{"formula": "monoclinic ZrO2", "sg": "P21/c", "case": "Ni on Zr's site, charge -2, spin 1, about C1 symmetry, nucleus: Ni with 5 O at 1.98 to 2.27 Å, part of the defect and with the most spin", "xc": "HSE06", "remark": "transition-metal guests' couplings missed their lab check; the orbital term is left out, and may be large", "b(⁶¹Ni) (A∥ = a_iso + 2b) [MHz]": 4.25}